First-principles data

P21/m MoTe2(001) on P-3m1 MgI2(0001) | r2SCAN+rVV10 with HSE06 band edges (remark: this method failed a lab check: a barrier's change between two metals on one substrate) | electron Schottky barrier 2.14 eV | hole Schottky barrier 2.00 eV
PdTe2 contact to ML PdSe2 | r2SCAN+rVV10 with HSE06 band edges (remark: this method failed a lab check: a barrier's change between two contacts, against spectra) | electron Schottky barrier 1.00 eV | hole Schottky barrier 1.24 eV
P21/m ZrTe3(001) on F-43m GaAs(110) | r2SCAN+rVV10 with HSE06 band edges (remark: this method failed a lab check: a barrier's change between two metals on one substrate) | electron Schottky barrier 1.29 eV | hole Schottky barrier 0.0169 eV
MoSi2 contact on InAs(100) | r2SCAN with HSE06 band edges (remark: this method failed a lab check: a barrier's change between two contacts on one III–V crystal; this method failed a lab check: a barrier's change between two nitrides or other such compounds on Si or Ge) | electron Schottky barrier -0.262 eV | hole Schottky barrier 0.512 eV
Al contact on Cd2SeTe(001) | r2SCAN with HSE06 band edges (remark: this method failed a lab check: a barrier's change between two contacts on one III–V crystal; this method failed a lab check: a barrier's change between two nitrides or other such compounds on Si or Ge) | electron Schottky barrier -0.0913 eV | hole Schottky barrier 1.19 eV
monolayer antimonene on Ag(110) | r2SCAN+rVV10 with HSE06 band edges (remark: this method failed a lab check: a barrier's change between two contacts, against spectra) | electron Schottky barrier 0.629 eV | hole Schottky barrier 0.840 eV
Gd2Ti2O7(110) [Fd-3m] covered by Au(110) [Fm-3m] | r2SCAN+rVV10 with HSE06 band edges (remark: this method failed a lab check: a barrier's change between two metals on one substrate; 4f levels left out) | electron Schottky barrier 1.49 eV | hole Schottky barrier 3.00 eV
Pb contact on CdS(0001) | r2SCAN with HSE06 band edges (remark: this method failed a lab check: a barrier's change between two contacts on one III–V crystal; this method failed a lab check: a barrier's change between two nitrides or other such compounds on Si or Ge) | electron Schottky barrier 0.0616 eV | hole Schottky barrier 2.10 eV; vs measured: Pb on CdS: Schottky barrier for electrons 0.59 eV (300 K, n-type)
GaSb(110) [F-43m] covered by Ti3O(0001) [P-31c], coincidence cell 3 | r2SCAN+rVV10 with HSE06 band edges (remark: this method failed a lab check: a barrier's change between two metals on one substrate) | electron Schottky barrier 0.247 eV | hole Schottky barrier 0.368 eV
Fd-3m YNi2(100) on Fd-3m C(100), fit 2 | r2SCAN+rVV10 with HSE06 band edges (remark: this method failed a lab check: a barrier's change between two metals on one substrate) | electron Schottky barrier 4.00 eV | hole Schottky barrier 1.30 eV
MgO(100) [Fm-3m] covered by NiAl(110) [Pm-3m] | r2SCAN+rVV10 with HSE06 band edges (remark: this method failed a lab check: a barrier's change between two metals on one substrate) | electron Schottky barrier 3.32 eV | hole Schottky barrier 3.37 eV
SnO2(100) [P42/mnm] covered by NiTe2(0001) [P-3m1] | r2SCAN+rVV10 with HSE06 band edges (remark: this method failed a lab check: a barrier's change between two metals on one substrate) | electron Schottky barrier -0.345 eV | hole Schottky barrier 3.20 eV